Simulation summary

[GGA-PBEsol] Al diffusion along the Σ13 (510)[001] symmetric tilt grain boundary in fcc Cu (remark: the same calculation in r2SCAN missed its lab check; may depend on the cell's width): minimum activation energy over directions, referenced to bulk diffusion = -1.19 eV, activation enthalpy of s·δ·D_gb relative to volume diffusion, lowest-energy direction = -1.45 eV
[RPBE] Ta diffusion along the Σ13 (31-40)[0001] symmetric tilt grain boundary in hcp Ru (remark: the same calculation in r2SCAN missed its lab check; may depend on the cell's width): minimum activation energy over directions, referenced to bulk diffusion = -1.70 eV, activation enthalpy of s·δ·D_gb relative to volume diffusion, lowest-energy direction = -2.55 eV
[GGA-PBEsol] grain boundary diffusion of Ru along the Σ5 (210)[001] symmetric tilt grain boundary in fcc Ir (remark: the same calculation in r2SCAN missed its lab check; not relaxed in its magnetic state): minimum activation energy over directions, referenced to bulk diffusion = -1.87 eV, activation enthalpy of s·δ·D_gb relative to volume diffusion, lowest-energy direction = -1.89 eV
[RPBE] in-plane Ti diffusion in the Σ5 (210)/[001] symmetric tilt GB of BCC W (remark: the same calculation in r2SCAN missed its lab check; may depend on the cell's width): minimum activation energy over directions, referenced to bulk diffusion = -2.02 eV, activation enthalpy of s·δ·D_gb relative to volume diffusion, lowest-energy direction = -2.08 eV
[RPBE] silver interfacial diffusion at the coincidence-lattice interface of Cu(111) against Si₃N₄(0001) in its β phase, 9:1 surface unit cells, twist angle 0°, in-plane strain in Si₃N₄ of -0.3% and -0.3% (remark: the same calculation in r2SCAN missed its lab check; an idealized interface; may depend on the cell's width): minimum activation energy over directions, referenced to bulk diffusion = -0.16 eV, activation enthalpy of s·δ·D_gb relative to volume diffusion, lowest-energy direction = -0.41 eV
[r²SCAN] grain boundary diffusion of La along the Σ5 (210)[001] symmetric tilt grain boundary in fcc Rh (remark: this method missed its lab check; may depend on the cell's width): minimum activation energy over directions, referenced to bulk diffusion = 0.66 eV, activation enthalpy of s·δ·D_gb relative to volume diffusion, lowest-energy direction = -2.73 eV